Computed values

Q: What does MACE-MPA-0 (machine-learned potential) give for LiYSSe (R3m)?
A: The formation energy from the elements is -1.78 eV/atom.